Computed values

scandium thiophosphate (ScPS4), Sn incorporated on the Sc sublattice in a sheet, 1-in-6 replacement by HSEsol (remark: doubtful) -> conduction band minimum below the vacuum level 5.43 eV
Mo2C (space group P-31m), Si substituting for C (site 1 of 2), 1 in 9 by r²SCAN -> a 5.349 Å, cell length c 4.669 Å, mean dopant–neighbour distance over the 6 closest atoms 2.436 Å, atomic volume change ΔΩ/Ω_0 3.342 %
tetragonal Ba1 Ge3 Rh1 (space group I4mm, #107) by GGA-PBEsol -> N(E) within ~0.2 eV of E_F 0.383 states/eV per atom
Rb2KAt3 (space group P-3m1), (11-20) surface, 10.4 Å film by r²SCAN -> conduction band minimum below the vacuum level 1.89 eV
orthorhombic Hf1 N4 Ti2 (space group Cmcm, #63) by r²SCAN -> N(E) within ~0.4 eV of E_F 0.069 states/eV per atom
SnPtSSe3 (space group Cm), sheet, 1 layer by r²SCAN+D3(BJ) (remark: doubtful) -> valence band maximum below the vacuum level 5.95 eV
trigonal C2 Mo1 Si1 Ti2 (space group P3m1, #156), neutral antisite Mo on the Ti sublattice (site 3 of 4), 48-atom supercell, referenced to the pure elements by DFT-LDA (remark: doubtful: it includes the strain energy of another functional's geometry) -> energy of formation 1.70 eV
Co21Ga2B6 (space group Fm-3m) by GGA-PBEsol -> N(E) within ~0.4 eV of E_F 1.174 states/eV per atom, spin polarization ratio near the Fermi energy -39.78 %, highest spin magnetic moment among all atomic sites 1.557 Bohr magnetons
monoclinic ordered AlAs0.5Sb0.5 (space group C2/m, #12), Si incorporated on the Sb sublattice, 1-in-18 replacement by DFT-LDA -> N(E) within ~0.4 eV of E_F 0.380 states/eV per atom
rhombohedral Li1 Lu1 Te2(11-20) slab (space group R-3m, #166), thickness t = 10.5 Å by r²SCAN -> surface energy per unit area 0.66 J m-2
orthorhombic B4 La2 Mn4 Rh1 (space group Fmmm, #69) by GGA-PBEsol -> V/N 12.9 Å³ per atom
hexagonal molybdenum dinitride (MoN2) (space group P-6m2, #187), Se incorporated on the N sublattice, 1-in-36 replacement by r²SCAN -> substitutional energy 5.13 eV